HSE06 on r2SCAN geometries gives an O atom (bonded to 3 Ga; to 4 Ga without the defect; 3.03 Å from the defect) at interstitial H (charge +1; as a hydroxyl; nearest metals Ga at 2.3 Å, Ga at 2.3 Å, Ga at 2.5 Å, Ga at 2.5 Å and Ga at 3.1 Å) in Ga2O3 (amorphous) (remark: such values missed their lab check; a learned potential made the glass) a quadrupole coupling C_Q of ¹⁷O of -4.44 MHz.
r2SCAN+rVV10 on rescaled r2SCAN geometries predicts that nitrogen at an interstitial site in TiC (Fm-3m) (lowest-energy site, N referenced to gas-phase N2) (remark: not checked against measurements; the lowest interstitial has a host atom off its site, which may take a high barrier to reach; in the undisturbed crystal it would dissolve less, bind to vacancies much more strongly and perhaps move faster) has a solution energy (without zero-point energy) of 1.02 eV and a solution energy (with zero-point energy from r2SCAN) of 1.04 eV.
HSE06-D3(BJ)//r2SCAN+rVV10 predicts that the reaction AsH2* + H* → AsH* + H2(g) (elimination from an adsorbed fragment; the group's H leaves with the other site's H) at two bonded surface atoms (Ga-AsH2 and Sb-H) on otherwise clean GaSb(110) (1.58 nm² cell) (remark: not checked against measurements; the path's product lies well above the lowest) has a reaction energy (to the separated products) of 0.56 eV, a reaction energy (to the adsorbed products, before desorption) of 0.49 eV and a desorption energy of the gaseous product of 0.07 eV.
LAK on r2SCAN geometries gives an In atom (bonded to 6 O; 3.61 Å from the defect) at an O vacancy holding two H (charge 0; as two H on metals; the missing O was bonded to 2 In and 2 Zn; nearest metals In at 2.0 Å, Zn at 2.0 Å, Zn at 2.2 Å, In at 2.7 Å and Ga at 3.3 Å) in amorphous InGaZnO4 (cooled at 3 K/ps) (remark: such values missed their lab check, which had only other elements; a learned potential made the glass) a quadrupole coupling C_Q of ¹¹⁵In of -85 MHz.
r2SCAN on r2SCAN+rVV10 geometries predicts that a C atom (bonded to 3 H and N; one of 2 alike) of intact adsorbed SiMe3(NMe2) on bare hexagonal La2O3(0001) (coverage 0.83 per nm²) has a Bader charge of C (ground state) of 0.28 e and a range of the initial-state C 1s shifts over the like atoms (highest less lowest) of 0.06 eV.
r2SCAN predicts that one Br atom captured by the Al monovacancy in Ni2Al3 (P-3m1) (most stable Al vacancy site, Br with 5 Ni and 3 Al neighbors) (remark: not checked against measurements; the lowest interstitial has a host atom off its site, which may take a high barrier to reach; includes the vacancy's move to another kind of site) has a binding energy of interstitial Br to the vacancy (positive if they attract, without zero-point energy) of 3.35 eV and a binding energy of interstitial Br to the vacancy (positive if they attract, with zero-point energy) of 3.35 eV.
r2SCAN molecular dynamics predicts that one impact of a neutral 50 eV Ar atom on GaN(0001), with three Cl for every four top Ga atoms (incident along the normal, on a line that passes 1.65 Å from Cl 1.8 Å above the top and 1.91 Å from Cl 1.8 Å above the top, slab at 0 K, depths below the host's highest atom, negative above it) (remark: one trajectory, not a mean) has a distance from the projectile to its nearest atom (at 29.9 fs) of 1.36 Å, a distance from the projectile to its nearest atom (at 56.2 fs) of 2.14 Å, a distance from the projectile to its nearest atom (at 101.9 fs) of 2.99 Å, a distance from the projectile to its nearest atom (at 166.7 fs) of 2.38 Å and a distance from the projectile to its nearest atom (at 206 fs) of 3.10 Å.
LC-ωPBE-D3(BJ)/SMD//B3LYP-D4 gives the reaction SiF3-OSn(OH)3 + HF (aqueous Si–O cleavage, Sn silicate cluster model) (associative pathway, 3 additional explicit waters, etchant concentration 1 mol/L) (remark: this method missed its lab check; the change with temperature is unreliable; the metal has fewer neighbors than in many solids, so may react far more easily than its film; the metal may hold too few waters; forms with a further bridge, which can be much lower, were left out) a log10 of the Eyring rate per bond in s⁻¹ (80 °C, 1 mol/L of etchant) of 8.1.
PBEsol on HSE06 geometries gives Pb on Al's site in α-Al2O3 (R-3c) (charge 0, spin 1/2, about C3 symmetry, nucleus: O with 3 Al at 1.84 to 1.96 Å and 1 Pb at 2.33 Å, 2.33 Å from the atom with the most spin, mean of 3 alike) an isotropic ¹⁷O hyperfine coupling a of -20.4 MHz, an axial ¹⁷O hyperfine coupling b (A∥ = a + 2b) of -7.83 MHz, a quadrupole coupling eQVzz/h of ¹⁷O of 2.00 MHz and a net spin on the atom (in its Voronoi cell) of 0.048 electrons.
HSE06 predicts that the complex formed by a substitutional antimony atom and a vacancy in alpha-Ge (at the measured lattice, charge -1, spin 1, about C3v symmetry, nucleus: Ge with 3 Ge at 2.48 to 2.50 Å, with the most spin, mean of 3 alike) (remark: the ground state is unsure; probably depends on the cell's size; the isotropic part lacks core polarization) has a principal ⁷³Ge hyperfine value (smallest in size) of -80.6 MHz, a principal ⁷³Ge hyperfine value (middle in size) of -81.0 MHz and a principal ⁷³Ge hyperfine value (largest in size) of -95.9 MHz.
a mean-field microkinetic model on optB88-vdW//rev-vdW-DF2 (worse than guessing on published processes) predicts that thermal ALD of Ni on Ni(111) from NiCp2, then O3 (doses: 10 Pa for 2 s then 100 Pa for 10 s, with 5 s purges) (remark: this model missed its lab check; the growth of metal is probably false, as such processes give oxides; the model has no sink for the precursor's carbon, so any that stays limits growth; saturation is unsure, as dense layers rebuild the surface; self-limited growth, with solid C favoured) has a net Ni growth per cycle (100 °C) of 1.8 atoms/nm².
BEEF-vdW on rescaled rev-vdW-DF2 geometries gives a substitutional Nb impurity at a lattice site 4.7 Å beneath the (111) surface of Al (remark: the same calculation in rev-vdW-DF2 missed its lab check on pure metals) a substitution energy (Nb taken from solid Nb, Al returned to solid Al) of -1.19 eV.
r2SCAN+rVV10 predicts that the reaction H2O(g) + Cl* → OH* + HCl(g) (exchange with a surface group; the molecule's H atom bonds to the surface group's Cl atom, and the rest of the molecule stays on the surface) at a surface Al atom on otherwise clean AlN(11-20) (an adjacent N capped with H, A_cell = 1.07 nm²) has a zero-point correction to the adsorption energy before reaction of 0.11 eV and a zero-point correction to the reaction energy (from the separated reactants to the separated products) of -0.06 eV.
rev-vdW-DF2 gives the reaction Hf(NH3)Br2* → Hf(HBr)(NH2)Br* on Hf/N-terminated HfN(100) (remark: this method puts whole depositions too far uphill) a reaction energy (each species adsorbed separately) of 1.43 eV.
r2SCAN+rVV10//rev-vdW-DF2 gives Ru(Me-amd)2(CO)2 adsorbed on Ru(0001) precovered with 7.5 O per nm² (1.59 nm² cell, Me-amd: N,N'-dimethylacetamidinate) (remark: the same calculation in rev-vdW-DF2 missed its lab check on clean surfaces) an adsorption energy (negative if bound) of -4.30 eV and a change in adsorption energy from the clean surface (positive if weaker) of 1.22 eV.
PBEsol predicts that random substitution of molybdenum by tantalum in Mo (Im-3m) (N_defects/N_sites = 25.0/100) has a root-mean-square displacement of the atoms from their lattice sites of 0.04 Å and a largest principal strain against the perfect crystal at equal volume (in any cell, uncertain by up to 2 points) of 0.1 %.
r2SCAN gives an O atom (bonded to 1 Ga and 2 Zn; 2.68 Å from the defect) at an O vacancy (charge +2; the missing O was bonded to 4 Zn; nearest metals Zn at 2.4 Å, Zn at 2.5 Å, Zn at 2.7 Å, Zn at 2.8 Å and Zn at 3.2 Å) in amorphous Ga-Zn oxide (Ga:Zn = 1:2) (remark: not checked against measurements; a learned potential made the glass; without the cell's charged background, about 0.2 eV higher per unit of positive charge; with the core hole its sign may differ) an initial-state O 1s binding-energy shift (relative to its element's mean in the defect-free film) of -0.15 eV and an initial-state O 1s binding-energy shift (relative to the same atom without the defect) of 0.15 eV.
r2SCAN gives the complex formed by magnesium substituting for zinc and lithium at an interstitial site in wurtzite ZnO (charge +1, Cs symmetry, local vibrational mode: the 4th highest of 5, in a phonon gap) a share of the mode's kinetic energy (on the defect's Mg) of 0.39, a share of the mode's kinetic energy (on a nearby Zn, the higher in share of 2 such) of 0.09, a share of the mode's kinetic energy (on an O 1.97 Å from the defect's Mg) of 0.09, a share of the mode's kinetic energy (on a nearby Zn, the lower in share of 2 such) of 0.06, a share of the mode's kinetic energy (on an O 1.96 Å from the defect's Mg, the higher in share of 2 such) of 0.04 and a share of the mode's kinetic energy (on an O 1.96 Å from the defect's Mg, the lower in share of 2 such) of 0.03.
HSE06//r2SCAN+rVV10 gives the reaction O(g) → O(surface) on initially bare 4H-SiC(11-20), after adsorbing 0.9 O per nm² (1.07 nm² cell) (remark: r2SCAN+rVV10 missed its lab check on metals; a rebuilt layer, which a real surface needn't reach; this coverage is unstable against its neighbours, or a lower structure was missed) a mean reaction energy (from zero up to this coverage) of -5.31 eV.
transition-state theory on r2SCAN+rVV10 gives the reaction Si-CH3 + H2S → Si-SH + CH4 of one molecule with one Si-CH3 bond in organosilicate glass (SiCOH) with CH3/Si = 1 (Si22C22O33H66 model) (one bond chosen for product stability, 1.85 Å long, coordination 2 O + 2 C at the attacked Si and 3 H + 1 Si at the leaving C, angles to the bond at that C 111°, 111°, 112°) (remark: not checked against measurements; the glass is a bond-switching model; may be several orders of magnitude too high; no tunnelling or back reaction) a log10 of the rate constant in s⁻¹ (once the molecule is beside the bond, 25 °C) of -23.9 and a log10 of the rate per bond in s⁻¹ (in equilibrium with the gas at 1 bar, 25 °C) of -28.6.
transition-state theory on rev-vdW-DF2//r2SCAN+rVV10 predicts that the reaction AsH3(g) + Cl* → AsH2* + HCl(g) (exchange with a surface group; the molecule's H atom bonds to the surface group's Cl atom, and the rest of the molecule stays on the surface) at a surface Ga atom on otherwise bare GaAs(001)-c(4×4)α surface (H adsorbed on an adjacent As atom, dimer at the centre of its block, A = 1.28 nm²) (remark: not checked against measurements; a lower path may exist; the barrier may be largely the molecule's release from another site) has a log10 of the rate of crossing the barrier in s⁻¹ (from the gas at 1 Torr, per free site, 400 °C) of -3.3, a log10 of the rate of crossing the barrier in s⁻¹ (from the gas at 1 Torr, per free site, 550 °C) of -2.0, a log10 of the rate of crossing the barrier in s⁻¹ (from the gas at 1 Torr, per free site, 700 °C) of -1.2, a log10 of the rate constant of crossing the barrier in s⁻¹ (from the adsorbed state, 400 °C) of 3.4, a log10 of the rate constant of crossing the barrier in s⁻¹ (from the adsorbed state, 550 °C) of 5.1 and a log10 of the rate constant of crossing the barrier in s⁻¹ (from the adsorbed state, 700 °C) of 6.4.
B2GP-PLYP-D3(BJ)//ωB97X-D3(BJ) gives the gas-phase dissociation PMe2(NiPr2) → PMe2 + NiPr2 (remark: not checked against measurements) a bond dissociation energy at 0 K of 2.89 eV.
HSE06 gives V_O near the Al2SiO5/GaN(0001) interface (3.3 Å into the amorphous Al2SiO5 from interface 2, the N face, (000-1), of GaN against Al2SiO5, at a site bonded to 1 Al + 1 Si, Fermi level at the VBM of GaN, against O2 molecules) (remark: one site in one model; not checked against measurements) a formation energy (charge 0) of 5.82 eV.
B3LYP-D4/C-PCM gives the first intermediate in the aqueous cleavage of the Si-H bond of Si(SiH3)2(OH)-H (a cluster model of silicon) by water (helped by NH3) (3 further explicit waters, etchant at 1 mol/L, associative path; at this point: adduct) a Si-H distance (bond to the leaving group) of 1.487 Å.
a collision-limit estimate on CCSD(T)//PBE0-D3(BJ) predicts that the gas-phase reaction TaF5(NCMe) → TaF5 + MeCN (NCMe: acetonitrile) (remark: not checked against measurements) has a log10 of an upper bound on the high-pressure rate constant in s⁻¹ (200 °C) of 6.8, a log10 of an upper bound on the high-pressure rate constant in s⁻¹ (300 °C) of 8.6 and a log10 of an upper bound on the high-pressure rate constant in s⁻¹ (400 °C) of 9.9.
HSE06-D3(BJ)//r2SCAN+rVV10 gives a neutral Sb atom on Si's site in clean Si(001)-(2×1) terminated by a layer of P (simulation cell of area 2.36 nm²) (remark: a carrier lies partly on the slab's underside; includes a rearrangement of the surface; its electronic state is in doubt; its k-points omit Γ, so the gap may be too wide) a calculated gap of the thin slab with its surface states (with Sb in the third atomic layer (under a dimer row)) of 0.14 eV, a highest occupied level of the slab (with Sb in the third atomic layer (under a dimer row), relative to vacuum) of -4.63 eV and a lowest unoccupied level of the slab (with Sb in the third atomic layer (under a dimer row), relative to vacuum) of -4.49 eV.
HSE06 ΔSCF on r2SCAN geometries gives an O atom (neighbours Zn at 1.94 Å (which has 4 O), Zn at 1.95 Å (4 O), In at 2.15 Å (4 O), In at 2.46 Å (6 O); 2.62 Å from the defect) at an O vacancy holding one H (charge -1; as H on metal; the missing O was bonded to 1 In, 1 Ga and 1 Zn; nearest metals Zn at 1.9 Å, Ga at 1.9 Å, In at 2.2 Å, Ga at 3.2 Å and In at 3.7 Å) in amorphous InGaZnO_x (In/Ga/Zn molar ratio 3/2/1) (remark: not checked against measurements; a learned potential made the glass; metals trap two of the electrons, and in HSE06 such forms are almost never as stable as charge +1; without the cell's charged background, about 0.2 eV higher per unit of positive charge) a core-level O 1s binding-energy shift (relative to its element's mean in the defect-free film) of -0.89 eV.
transition-state theory on r2SCAN+rVV10 gives a single Cr adatom at a close-packed step of Ir(100) (remark: this method missed its lab check on barriers; the prefactor is assumed, and may be tenfold off) a rate per path of descending the step by exchange (25 °C) of 3.8e-14 s⁻¹, a rate per path of descending the step by exchange (100 °C) of 6.5e-09 s⁻¹, a rate per path of descending the step by exchange (250 °C) of 0.0061 s⁻¹ and a rate per path of descending the step by exchange (400 °C) of 12 s⁻¹.
rev-vdW-DF2 predicts that an ordered monolayer of the phosphonic acid C11H26NO3P (R-PO(OH)2 → RPO3H* + ½ H2, R = 11-aminoundecyl) on bare Cu(100) (5.26 molecules per nm², 2 per cell) (remark: not checked against measurements; a proton has passed between the heads, so the equation gives their average form) has a reaction energy per molecule (from the uncoated surface and the gas, negative if favourable) of -2.66 eV and a reaction energy per area (from the uncoated surface and the gas, negative if favourable) of -14.0 eV/nm².
r2SCAN+rVV10 gives a perovskite cell of 8 SrTiO3 units with co-substitution of 4 Sr by Ca and 4 Ti by Hf (single SQS, zero stress, space group P1, pseudocubic axes with a ≤ b ≤ c) (remark: not checked against measurements; the perovskite cell's tilts and polarity may come from its cation order) a mean bond angle at the anions that join octahedra of 156.3 degrees and a largest deviation of a cell angle from 90° of 0.5 degrees.
r2SCAN on HSE06 geometries predicts that the complex formed by gallium substituting for germanium and silicon substituting for germanium in tetragonal GeO2 (charge 0, spin 1/2, about Cs symmetry, nucleus: O with 1 Si at 1.84 Å, 1 Ge at 2.05 Å and 1 Ga at 2.08 Å, with the most spin) (remark: in a test radical the isotropic part was over 25% off the all-electron value) has an isotropic ¹⁷O hyperfine coupling a of -60.4 MHz and an axial ¹⁷O hyperfine coupling b (A∥ = a + 2b) of -76.1 MHz.
r2SCAN+rVV10 gives polar Pca2₁ Hf0.5Zr0.5O2 with cation-site Y and anion-site Cl fractions of 6.25% and 3.12% respectively (zero external stress, one Hf15Zr15Y2O62Cl2 SQS supercell, one domain, index 1 for the long axis and 3 for the polar axis, pointing along P relative to fluorite) (remark: not checked against measurements) an elastic constant C11 of 368 GPa, an elastic constant C22 of 364 GPa, an elastic constant C33 of 356 GPa, an elastic constant C23 of 119 GPa, an elastic constant C13 of 103 GPa and an elastic constant C12 of 142 GPa.